First-principles data

Crystal  System  Functional  Remark  Result
an extra Ge atom in amorphous sp²-bonded BN  charge +1, Fermi level at mid-gap, mean over cells' lowest sites  PBEsol on r2SCAN geometries  not checked against measurements; the glass is a bond-switching model; the guest binds to a flaw of the glass in some cells; the glass settled further in some cells  insertion energy relative to bulk Ge 0.51 eV; solution energy (atomic Ge reference) -3.64 eV
clean GaP(110)  etch step CF3I(g) → CF2 (on 1 Ga) + F (on 1 Ga) + I (on 1 P) (CF3I breaking its C-I bond), 1.25 nm² surface cell  rev-vdW-DF2//r2SCAN+rVV10  not checked against measurements  reaction barrier with respect to the adsorbed reactant 1.19 eV; apparent activation barrier relative to the separated reactants 0.61 eV; reverse barrier 1.01 eV; effective activation energy E_a,eff (largest uphill climb from any state to a later one) 1.19 eV
clean (111) surface of rhodium  band of the C-H stretch of CH bonded to two C and Rh (the lower in wavenumber of 2 such; one mode per cell) at the reacting site before the step C5H5* + H* → CpH (earlier: CpH dissociates at a bond to H), cell area 1.0 nm²  GGA-PBEsol  not checked against measurements  infrared band strength per cell for out-of-plane polarisation 0.1 km/mol
Hf₀.₅Zr₀.₅O₂:Zn (Pca2₁, 3.12% cation-site substitution, 1.56% of O sites vacant for charge balance)  (001)-oriented film at -2% biaxial strain, single Zr₁₆Hf₁₅ZnO₆₃ special quasirandom structure, lowest unconstrained polarization-switching path found for 32 formula units  r2SCAN+rVV10  -  V/N_cation at the transition state 32.65 Å^3; computed bandgap (at the transition state) 4.09 eV
hydroxylated m-HfO₂(1̄11) slab with 2.3 singly coordinated and 2.3 bridge-bonded OH groups per nm² of surface  surface Hf atom (bonded to 6 O, and to C of the adsorbate; 1.6 Å below the adsorbate-free surface's top heavy atom) beside the adsorbed product of the step O-H* + AlMe3 → O-AlMe2* + CH4, surface coverage 0.76 nm⁻²  r2SCAN on r2SCAN+rVV10 geometries  the product may have lower forms  atoms-in-molecules (AIM) charge on Hf in the ground state 2.64 e; Bader charge on core-ionised Hf, counting the hole's positive charge 2.76 e
Ag at the coincidence interface of Mo(110) with β-Si3N4(0001)  one solute atom per 1.05 nm², matched at 15:2 surface cells, rotated by 19.5°, Si3N4 strained by 3.6% and 1.5%  r²SCAN  this method missed its lab check; an idealized interface, with no sites tried inside the Si3N4; the fracture surfaces are metastable  Rice-Wang strengthening energy per solute atom (positive = strengthening, negative = embrittling), solute remaining on the Mo surface -0.58 eV; Δ(2γ_int), solute on the Mo fracture surface -0.09 J m⁻²
amorphous In-Zn oxide (In:Zn = 1:2)  interstitial H (charge -1)  r²SCAN  not checked against measurements; a learned potential made the glass; without the cell's charged background, about 0.2 eV higher per unit of positive charge; with the core hole its sign may differ; some sites may ionize in a larger cell; some sites aren't minima in HSE06; some sites include a lasting rearrangement of the glass; most sites probably have a lower form  defect-induced change in the average initial-state 1s binding energy of the same oxygen atoms within 4 Å of the defect (mean across 28 sites) -0.11 eV; initial-state O 1s core-level shift (CLS) in binding energy, averaged over O within a 4 Å radius of the defect versus the same atoms in the pristine host, lowest among 28 defect sites -0.29 eV; initial-state O 1s core-level shift (CLS) in binding energy, averaged over O within a 4 Å radius of the defect versus the same atoms in the pristine host, highest among 28 defect sites 0.05 eV
hydroxylated wurtzite ZnO(10-10), with 3.0 terminal OH, 3.0 bridging OH and 3.0 H2O per nm²  reaction O-H* + WF6 → O-WF5* + HF (first ligand exchange), 1.34 nm² cell  RPBE//r2SCAN+rVV10  r2SCAN+rVV10 missed its lab check on barriers; other bonds change too  activation energy with respect to the adsorbed reactant 0.71 eV; relative energy of the transition state (zero = separated reactants) 0.47 eV; reverse barrier height with respect to the products in their adsorbed state 0.58 eV; overall energy barrier including desorption (largest rise from any state to a later one) 0.71 eV